When Pr3Fe2Sb6 (space group P2/c) is calculated with r2SCAN, the formation enthalpy is -0.75 eV per atom.